Simulation summary

r2SCAN+D3(BJ)-ATM+SOC run on AgLiCsCl2I (P21) (remark: doubtful: it includes the strain energy of another functional's geometry) finished: excess enthalpy over a mechanical mixture of P21/m CsLi2Cl2I and P21/m CsAg2Cl2I = 13.89 meV atom⁻¹